Calculated properties

r2SCAN gives an In substitutional on Sb (In_Sb) in Hf3Ti7Ga3Sb3 (space group P-62m) (1 out of 6) a density of electronic states g(E) within roughly 0.4 eV on either side of the Fermi level of 0.686 states/eV per atom.